At the r2SCAN+rVV10 level, the etch step (*O)3Ti(OH) + HF(g) + H2O(g) → (*O)3TiF + H2O(g) + H2O(g) (HF replacing OH, with H2O as the proton's relay; Ti in place of the reacting Si atom) on α-cristobalite SiO2(101) surface with 4.9 single silanols/nm² (lateral cell size: 1.63 nm²) (remark: the saddle covers only a later part of the step) shows a zero-point correction to the activation barrier (from the start of the path) of -0.03 eV and a ΔZPE (separated reactants → TS) of 0.24 eV.
At the r2SCAN+rVV10 level, the reaction H* + H* → H2(g) (recombinative desorption; both atoms leave one Si atom) with both atoms from the first of two neighbouring top atoms that aren't dimerised (SiH-H and SiH-H) on H-passivated Si(001)-(2×1) with −3.0% biaxial in-plane strain (2.22 nm² simulation cell) shows a zero-point correction to the activation barrier of -0.11 eV and a ZPE(separated products) − ZPE(initial state) of -0.16 eV.
According to r2SCAN+rVV10, the reaction CH3* + H* → CH4(g) (recombinative desorption) at two top atoms that surface each other across a trough (Si-CH3 and Ge-H) on otherwise H-terminated Si(110) (computational cell spanning 1.25 nm^2) has a zero-point correction to the activation barrier (from the start of the path) of -0.07 eV and a zero-point correction to the reaction energy (to the separated products) of 0.01 eV.